First-principles data

formula & system & functional & remark & result \\
\hline
Si-rich hydrogenated amorphous silicon nitride (a-SiN:H, 13 at.% H, Si$_{52}$N$_{56}$H$_{16}$ supercell) & reaction Si-H + HCl → Si-Cl + H2 of one molecule with one Si-H bond, averaged over 3 representative bonds & PBE0-D3(BJ) on r²SCAN+rVV10 geometries & barely checked against measurements; the glass is a bond-switching model; probably about 0.2 eV too low, to judge by coupled cluster on molecules; many such bonds gave no path; at some sites a higher saddle may lie on the way & transition-state energy (relative to the free gas and the empty glass) 1.36 eV; activation barrier (from the molecule's lowest state beside the bond) 1.48 eV \\
amorphous SiO2 with 4.1 OH per nm² & loss peak (mostly the Si-O stretch of O bonded to Hf and Si; the lower in wavenumber of 2 such) in the infrared difference spectrum (after less before, reacting groups only, field normal to the surface, 20 cm-1 line width) of the step (O)2HfCl2* + H2O → (O)2HfCl(OH)* + HCl (earlier: HfCl4 binds at O-H and loses Cl as HCl, then the grafted group loses Cl as HCl to another O-H), 1.5 nm² cell & r²SCAN+rVV10 & such values missed their lab check in r2SCAN+rVV10; one small patch, and a learned potential made the glass; the product may have lower forms & harmonic wavenumber 1009 cm-1 \\
O interstitial near the amorphous HfO$_2$/amorphous In$_2$O$_3$ interface & a-In$_2$O$_3$ side, 1.4 Å from interface 1, nearest neighbors 2 In and 1 O (q = +2), 4 In (q = -2) & HSE & one site in one model; a metastable level; the glass itself may hold the carrier; its depth differs with its charge; this method missed its lab check & transition level above valence band of amorphous In2O3 (+1/0) 0.93 eV; transition level below conduction band of amorphous In2O3 (+1/0) 1.11 eV; transition level above valence band of amorphous HfO2 (+1/0) 1.20 eV; transition level below conduction band of amorphous HfO2 (+1/0) 4.35 eV \\
CH$_3$CH$_2$OH* → CH$_2$CH$_2$OH* + H* on Ru(0001) precovered with 5.9 CH$_3$/nm² & surface cell area 1.02 nm² & RPBE//rev-vdW-DF2 & it binds differently on the clean surface & energy of the transition state less that on the clean surface, both relative to the gas 0.67 eV \\